CoNi4Pd [#65], +2.25% (001) biaxial strain, out-of-plane dimension fixed | HSE06 (remark: doubtful: the cell isn't fully relaxed) | density of states within about 0.2 eV of the Fermi energy: 0.374 states/eV per atom | spin polarization near the Fermi level: -46.75 % | max. atomic spin moment ms: 2.423 Bohr magnetons | mean in-plane stress σ∥ (positive = tensile): 4.376 GPa